Q: What does r²SCAN give for the (011) twin boundary in monoclinic HfO₂ with La substituted on a Hf site (Hf-site substitutional, d = 2.3 Å from the boundary plane, q = -1, 1 solute per 1.13 nm² of boundary area) (remark: not checked against measurements; no finite-size charge correction; the two grains differ in potential)?
A: The segregation energy E_seg (zero: solute substituting in bulk HfO₂, negative: bound) is -0.91 eV.